With r²SCAN + a Boltzmann size-effect model, we obtain for MnP-type NiSi (Pnma) ((001) surface orientation, [010] transport direction, no grain boundaries, purely diffuse surface scattering) (remark: not checked against measurements; its bulk resistivity comes from a calculation that missed its lab check) a film resistivity ρ at t = 5 nm, T = 295 K of 20.1 μΩ cm, a film resistivity ρ at t = 10 nm, T = 295 K of 15.0 μΩ cm and a film resistivity ρ at t = 20 nm, T = 295 K of 12.1 μΩ cm.
With DFT-r2SCAN, we obtain for bcc W(100) under a monolayer of hexagonal BN (surface cell area 161 Å²) (remark: not checked against measurements; the bare face reconstructs in this cell) a k∥-conserving fraction of electron reflection of 0.70 and an electron interband reflection coefficient of 0.41.